First-principles data

r²SCAN run on tetragonal Pr₂InGe₂ in P4/mbm finished: minimum site-exchange energy of two unlike atoms = 1.05 eV
r²SCAN run on cubic Mn₃Ni₉Ga₃Al in Pm-3m finished: minimum site-exchange energy of two unlike atoms = -0.02 eV
r²SCAN+rVV10 run on rhombohedral MgSb₂Te₄ in R-3m finished: minimum site-exchange energy of two unlike atoms = -0.04 eV
r²SCAN run on orthorhombic La₃Au₄Al₄ in Immm finished: minimum site-exchange energy of two unlike atoms = 0.84 eV
r²SCAN run on tetragonal Ta₈Fe in I4/mmm finished: minimum site-exchange energy of two unlike atoms = 0.36 eV
r²SCAN+rVV10 run on rhombohedral ordered GeTe₀.₇₅Se₀.₂₅ in R3m finished: minimum site-exchange energy of two unlike atoms = 1.23 eV
r²SCAN run on tetragonal AgCuZnSiTe₄ in I-4 finished: minimum site-exchange energy of two unlike atoms = -0.04 eV
r²SCAN run on ZrMoN2 in P63/mmc, elements: metals finished: minimum site-exchange energy of two unlike atoms = -1.56 eV